Simulation summary

Formula; Symmetry; Method; Heat of formation [eV atom⁻¹]
CeP2; P2_1/c; r²SCAN; -1.21
MoFe6Al5; Cmmm; r²SCAN; -0.14
Ba2Ag2In; P4/mbm; r²SCAN; -0.32
Rb2RhTe3O12; R-3m; r²SCAN; -1.26
FrAtBr2; R-3m; r²SCAN+rVV10; -1.13
Mg2MnPt9; P4/mmm; r²SCAN; -0.59
Ca2YIn3; P4/mmm; r²SCAN; -0.59
Sr5Ga9; R-3m; r²SCAN; -0.48
Pd14AuIn; Amm2; r²SCAN; -0.11
Ca3Mn2V3O12; Ia-3d; r²SCAN+U; -2.78
ZrPd3Zn2; P-3m1; r²SCAN; -0.62
ScNb; P21/m; r²SCAN; 0.10